DFT results

Formula; Space group; Functional; Mass density [g cm⁻³]; Energy relative to the most stable decomposition products [meV/atom]; E_coh [eV per atom]; Fermi-level density of states [per eV per atom]
IrWO5; P21/c; r²SCAN+rVV10; 9.77; 95; 5.98; 0.16
monoclinic Co3B2; No. 12; r²SCAN; 7.94; 57; 5.48; 0.49